Simulation summary

Formula	Space group	measured	Theory	Result
HgZn2S3	Fdd2	-	r2SCAN shifted to the HSE06 gap	refractive index at long wavelengths 2.45; electronic permittivity 6.01; refractive index at 589 nm 2.74; birefringence at long wavelengths 0.025; birefringence at 589 nm 0.051; onset of direct absorption at 1 per μm 2.14 eV
rhombohedral holmium oxyfluoride	-	HoOF (phase not stated): refractive index = 1.785 (at 589 nm)	r2SCAN shifted to the HSE06 gap	refractive index at long wavelengths 1.77; electronic permittivity 3.14; refractive index at 589 nm 1.79; birefringence at long wavelengths 0.024; birefringence at 589 nm 0.026; Abbe number 64
monoclinic Li₄TlBiO₆	#5	-	r2SCAN shifted to the HSE06 gap	refractive index at long wavelengths 2.04; electronic permittivity 4.18; refractive index at 589 nm 2.12; birefringence at long wavelengths 0.032; birefringence at 589 nm 0.029; Abbe number 17
monoclinic Tl₃TmY₂Te₆	#12	-	r2SCAN+rVV10 shifted to the HSE06 gap	refractive index at long wavelengths 2.99; electronic permittivity 8.93; refractive index at 589 nm 3.46; birefringence at long wavelengths 0.086; birefringence at 589 nm 0.093; onset of direct absorption at 1 per μm 2.41 eV
triclinic C₄₀H₂₄CuN₆O₆	#2	-	r2SCAN+rVV10 shifted to the HSE06 gap	refractive index at long wavelengths 1.89; electronic permittivity 3.59; refractive index at 589 nm 1.99; birefringence at long wavelengths 0.672; birefringence at 589 nm 0.821; onset of direct absorption at 1 per μm 3.08 eV
monoclinic Cu₂HgSiTe₂Se₂	#5	-	r2SCAN+rVV10 shifted to the HSE06 gap	refractive index at long wavelengths 3.25; electronic permittivity 10.6; refractive index at 589 nm 3.68; birefringence at long wavelengths 0.032; birefringence at 589 nm 0.128; onset of direct absorption at 1 per μm 0.92 eV
orthorhombic CsTl₄Cl₅	#71	-	r2SCAN+rVV10 shifted to the HSE06 gap	refractive index at long wavelengths 1.97; electronic permittivity 3.88; refractive index at 589 nm 2.04; birefringence at long wavelengths 0.010; birefringence at 589 nm 0.009; Abbe number 18
tetragonal Sr₃FeSbO₇	#107	-	r2SCAN+U shifted to the HSE06 gap	refractive index at long wavelengths 1.95; electronic permittivity 3.81; refractive index at 589 nm 2.00; birefringence at long wavelengths 0.008; birefringence at 589 nm 0.014; onset of direct absorption at 1 per μm 3.54 eV
rhombohedral Cs₃Sc₃TiS₈	#166	-	r2SCAN+rVV10 shifted to the HSE06 gap	refractive index at long wavelengths 2.41; electronic permittivity 5.79; refractive index at 589 nm 2.85; birefringence at long wavelengths 0.196; birefringence at 589 nm 0.558; onset of direct absorption at 1 per μm 2.08 eV
monoclinic Ba₆PN₂F₃	#12	-	r2SCAN+rVV10 shifted to the HSE06 gap	refractive index at long wavelengths 2.32; electronic permittivity 5.38; refractive index at 589 nm 2.73; birefringence at long wavelengths 0.039; birefringence at 589 nm 0.261; onset of direct absorption at 1 per μm 1.93 eV
orthorhombic Ra(NH₃)₂(BH₄)₂	#30	-	r2SCAN+rVV10 shifted to the HSE06 gap	refractive index at long wavelengths 1.57; electronic permittivity 2.46; refractive index at 589 nm 1.58; birefringence at long wavelengths 0.000; birefringence at 589 nm 0.001; Abbe number 54
monoclinic Rb₂TeI₄Br₂	#12	-	r2SCAN+rVV10 shifted to the HSE06 gap	refractive index at long wavelengths 2.42; electronic permittivity 5.86; refractive index at 589 nm 2.91; birefringence at long wavelengths 0.284; birefringence at 589 nm 0.698; onset of direct absorption at 1 per μm 2.36 eV
monoclinic Ag₂As₃	#12	-	r2SCAN shifted to the HSE06 gap	refractive index at long wavelengths 3.69; electronic permittivity 13.6; refractive index at 589 nm 4.63; birefringence at long wavelengths 0.288; birefringence at 589 nm 0.456; onset of direct absorption at 1 per μm 1.18 eV
rhombohedral Y₂ScVO₆	#146	-	r2SCAN+U shifted to the HSE06 gap	refractive index at long wavelengths 2.00; electronic permittivity 4.01; refractive index at 589 nm 2.04; birefringence at long wavelengths 0.048; birefringence at 589 nm 0.049; Abbe number 35
Fr2AmF8	I4/mmm	-	r2SCAN shifted to the HSE06 gap	refractive index at long wavelengths 1.63; electronic permittivity 2.65; refractive index at 589 nm 1.73; birefringence at long wavelengths 0.013; birefringence at 589 nm 0.032; onset of direct absorption at 1 per μm 2.59 eV
EuClF	P4/nmm	-	r2SCAN shifted to the HSE06 gap	refractive index at long wavelengths 1.79; electronic permittivity 3.21; refractive index at 589 nm 1.83; birefringence at long wavelengths 0.041; birefringence at 589 nm 0.051; Abbe number 25
(VO)3(AsO4)2·2H2O	P-1	-	r2SCAN+U shifted to the HSE06 gap	refractive index at long wavelengths 1.95; electronic permittivity 3.82; refractive index at 589 nm 2.02; birefringence at long wavelengths 0.230; birefringence at 589 nm 0.282; Abbe number 16
cubic (H₃O)₂KAlF₆	#205	-	r2SCAN shifted to the HSE06 gap	refractive index at long wavelengths 1.37; electronic permittivity 1.88; refractive index at 589 nm 1.38; Abbe number 130; onset of direct absorption at 1 per μm 9.73 eV; theoretical onset above band gap 0.38 eV
C16H8N2	P-1	-	r2SCAN+rVV10 shifted to the HSE06 gap	refractive index at long wavelengths 2.10; electronic permittivity 4.39; refractive index at 589 nm 2.91; birefringence at long wavelengths 0.783; birefringence at 589 nm 2.340; onset of direct absorption at 1 per μm 2.08 eV
monoclinic C₁₄H₁₂MnN₂O₆	#14	-	r2SCAN+rVV10 shifted to the HSE06 gap	refractive index at long wavelengths 1.84; electronic permittivity 3.40; refractive index at 589 nm 1.96; birefringence at long wavelengths 0.618; birefringence at 589 nm 0.808; onset of direct absorption at 1 per μm 2.58 eV
monoclinic SrReO₄Cl	#12	-	r2SCAN shifted to the HSE06 gap	refractive index at long wavelengths 1.80; electronic permittivity 3.22; refractive index at 589 nm 1.84; birefringence at long wavelengths 0.055; birefringence at 589 nm 0.060; Abbe number 27
monoclinic Rb₃NaAu₂P₂	#6	-	r2SCAN+rVV10 shifted to the HSE06 gap	refractive index at long wavelengths 2.67; electronic permittivity 7.11; refractive index at 589 nm 3.50; birefringence at long wavelengths 0.635; birefringence at 589 nm 1.550; onset of direct absorption at 1 per μm 1.59 eV
triclinic C₈H₉NO₉Zn	#2	-	r2SCAN+rVV10 shifted to the HSE06 gap	refractive index at long wavelengths 1.76; electronic permittivity 3.11; refractive index at 589 nm 1.82; birefringence at long wavelengths 0.332; birefringence at 589 nm 0.408; Abbe number 17
monoclinic Rb₂PaI₄Cl₂	#12	-	r2SCAN+rVV10 shifted to the HSE06 gap	refractive index at long wavelengths 1.81; electronic permittivity 3.28; refractive index at 589 nm 1.85; birefringence at long wavelengths 0.079; birefringence at 589 nm 0.091; Abbe number 33